Compound	Space group	System	Functional	²⁷Al quadrupolar coupling constant [MHz]	Asymmetry of the EFG tensor	Atomic spin population (Voronoi partitioning) [electrons]	Integrated s spin density inside the atomic PAW sphere [electrons]	Site-projected net spin of p character (PAW sphere) [electrons]	Nd↑ − Nd↓ in the atom's PAW sphere [electrons]
wurtzite AlN	P63mc	Mg on Al's site next to interstitial H, charge +1, spin 1/2, about Cs symmetry, nucleus: Al with 4 N at 1.89 Å, 2.9 Å from the atom with the most spin	HSE06 hybrid DFT	0.99	0.42	-0.004	0.001	-0.001	-0.001
alpha-Al2O3	No. 167	Hf_Al-Zn_Al associate, charge -1, spin 1/2, about C1 symmetry, nucleus: Al with 6 O at 1.85 to 2.00 Å, 3.52 Å from the atom with the most spin	HSE06 hybrid DFT	-5.27	0.40	0.005	0.003	0.002	0.001